Simulation summary

Q: What does r²SCAN give for AgAu3In8 (P422)?
A: The formation energy is -0.2 eV/atom.

Task: estimate the mBEEF result for the Ga_Mg defect in MgVO3 (Cmcm) (substitution level 1/6).
Answer: net spin moment of the cell 7 μB and largest spin moment on one atom 1.808 μB

Q: What does r2SCAN+SOC give for the (100) facet of TaNb2Ru5 (Pbam) (d_slab = 10.8 Å)?
A: The work function is 4.1 eV.

Q: What does r2SCAN+SOC give for the S_Se defect (site 2 of 2) in Sc4BiAsSe2 (P2/m) (substitution level 1/8) (remark: doubtful: it includes the strain energy of another functional's geometry)?
A: The substitution energy is -0.6 eV.